Within DFT-PBEsol, the tetragonal CoPtCuAl5(110) surface in P4mm, No. 99 (film 4.0 angstroms in thickness) is found to have a density of states within about 0.2 eV of the Fermi level of 0.643 states/eV per atom and a largest spin moment on one atom of 0.000 μB. the tetragonal LaCuIn3(100) surface in I4mm, No. 107 (film 6.8 angstroms in thickness) was studied in DFT-PBEsol (remark: doubtful), where its density of states within about 0.2 eV of the Fermi level equals 0.579 states/eV per atom. Y2Pt2Bi in P4/mbm was studied in DFT (LDA) (remark: doubtful), where its density of states within about 0.2 eV of the Fermi level equals 0.420 states/eV per atom. The point defect V_P[0] (next to 1 Al, 1 Ga and 2 In) in monoclinic InGa2Al2P5 in Cm, No. 8 (periodic cell with 30 atoms) was studied in DFT-PBEsol (remark: doubtful: the moment doesn't fit the electron count, so bands are partly filled on this k-mesh), where its net spin moment of the cell equals 0.856 μB and its largest spin moment on one atom equals 0.103 μB. monoclinic Cs3Tl2GaO6 in C2/m, No. 12 was studied in DFT-HSE06, where its mean distance from Tl to its 6 nearest neighbours equals 2.332 Å and its mean distance from Ga to its 6 nearest neighbours equals 2.101 Å. the hexagonal MgCuSb(10-10) surface in P6_3mc, No. 186 (film 3.7 angstroms in thickness) was studied in DFT-r2SCAN, where its density of states within about 0.2 eV of the Fermi level equals 0.234 states/eV per atom. orthorhombic Si2CGe in Pmm2, No. 25 was studied in r²SCAN-L, where its density of states within about 0.4 eV of the Fermi level equals 0.088 states/eV per atom. The (100) surface of WMo8 in I4/mmm (9.4 Å film) was studied in DFT-HSE06, where its density of states within about 0.2 eV of the Fermi level equals 0.686 states/eV per atom. Within r²SCAN+SOC, the point defect P_Si (site 3 of 4) in monoclinic Ge5Si2 in Cm, No. 8 (1 in every 12 substituted) is found to have a calculated widest gap near the Fermi level of 0.258 eV and a calculated gap between filled and empty levels of 0.000 eV. The point defect Ga_In (site 1 of 3) in tetragonal In6AlSb7 in I-4m2, No. 119 (1 in every 12 substituted) was studied in B3LYP, where its calculated widest gap near the Fermi level equals 0.609 eV and its calculated gap between filled and empty levels equals 0.609 eV. Within r²SCAN+rVV10, the point defect Sc_Ti in monoclinic MgLu2TiO6 in P2_1/c, No. 14 (1 in every 4 substituted) is found to have a substitution energy of 2.39 eV. Within r²SCAN+D3(BJ), Hf3ZrS5Se3 in P3m1 is found to have a calculated widest gap near the Fermi level of 0.465 eV and a calculated gap between filled and empty levels of 0.465 eV. Within DFT-HSE06, monoclinic In3Bi3Te5Se in Cm, No. 8 is found to have an energy of formation of -0.26 eV per atom. monoclinic Cs2Cu2CrTe4 in C2/m, No. 12 was studied in AM05, where its density of states within about 0.4 eV of the Fermi level equals 0.449 states/eV per atom, its spin polarisation near the Fermi level equals 20.20 % and its largest spin moment on one atom equals 3.179 μB. Within r²SCAN+rVV10, the orthorhombic Rb2AgVSe4(100) surface in Fddd, No. 70 (film 5.9 angstroms in thickness) is found to have an ionization potential of 3.96 eV. orthorhombic Ba3Pd2Ga2 in Immm, No. 71 was studied in DFT-HSE06, where its calculated band gap equals 0.00 eV. tetragonal Ga2SiSe in I-42d, No. 122 was studied in DFT-HSE06, where its elastic constant C44 equals 47.13 GPa, its Poisson's ratio (Hill average) equals 0.245, its longitudinal speed of sound in a polycrystal equals 5.040 km/s, its transverse speed of sound in a polycrystal equals 2.927 km/s and its elastic Debye temperature equals 339.2 K. The point defect B_P in cubic PdP3 in Im-3, No. 204 (1 in every 24 substituted) was studied in r²SCAN+rVV10, where its substitution energy equals 1.14 eV. S substituting for P (next to 1 P and 3 Pd) in Pd3AuP8 in R-3 (12.5% S) was studied in DFT-PBEsol, where its density of states within about 0.4 eV of the Fermi level equals 0.411 states/eV per atom. A 2D form of SiP was studied in HSEsol, where its ionization potential equals 6.48 eV. Within DFT-PBEsol, the rhombohedral Au2AgCuIn(11-20) surface in R3m, No. 160 (film 7.4 angstroms in thickness) is found to have a surface energy of 0.84 J/m². Within AM05, the point defect V_Nb[0] in tetragonal ScNbPd6 in P4/mmm, No. 123 (32-atom supercell, referenced to the pure elements) (remark: doubtful: it includes the strain energy of another functional's geometry) is found to have a defect formation energy of 2.42 eV. Within DFT-PBEsol, CsCl-type PtAl is found to have a density of states within about 0.4 eV of the Fermi level of 0.338 states/eV per atom. tetragonal Ti4Pt4AlInSb2 in I-4, No. 82 was studied in DFT-HSE06, where its onset of strong absorption (10 per μm) equals 2.042 eV, its reflectance at 589 nm equals 48.77 %, its refractive index at 589 nm equals 5.550, its extinction coefficient at 589 nm equals 0.657, its refractive index at 193 nm equals 2.103 and its extinction coefficient at 193 nm equals 2.606. Within DFT-r2SCAN, monoclinic Ba8GaFe3Se4 in Cm, No. 8 is found to have an energy of formation of -1.01 eV per atom. orthorhombic Ti5MoMn6 in Immm, No. 71 was studied in DFT-PBEsol, where its density of states within about 0.4 eV of the Fermi level equals 0.937 states/eV per atom, its shear modulus (Hill average) equals 89.08 GPa, its Young's modulus (Hill average) equals 234.8 GPa, its Poisson's ratio (Hill average) equals 0.318, its longitudinal speed of sound in a polycrystal equals 6.785 km/s and its transverse speed of sound in a polycrystal equals 3.506 km/s. Within DFT-HSE06, orthorhombic CsLiCu2Br4 in I222, No. 23 is found to have a volume of 34.1 Å³ per atom. Within v2-sregTM, the point defect Ni_Li in a sheet of LiH2N (dopant: Ni, 25%) is found to have an ionization potential of 3.94 eV. Within BEEF-vdW, the point defect V_Rb[0] (6-fold site) in rhombohedral Rb4PbBr6 in R-3c, No. 167 (periodic cell with 44 atoms) is found to have a calculated widest gap near the Fermi level of 3.901 eV and a calculated gap between filled and empty levels of 0.000 eV. Within DFT-r2SCAN, the point defect P_N (next to 3 Nb and 3 V) in hexagonal Nb3V2N5 in P-6m2, No. 187 (1 in every 20 substituted) is found to have a density of states within about 0.4 eV of the Fermi level of 0.186 states/eV per atom. Within DFT-r2SCAN, the rhombohedral CaZrP2(11-20) surface in R3m, No. 160 (film 7.6 angstroms in thickness) is found to have an ionization potential of 3.94 eV. tetragonal Co4PdAl5 in P4/mmm, No. 123 was studied in DFT-PBEsol, where its lowest optical phonon at the zone centre (negative if imaginary) equals 82.43 cm⁻¹.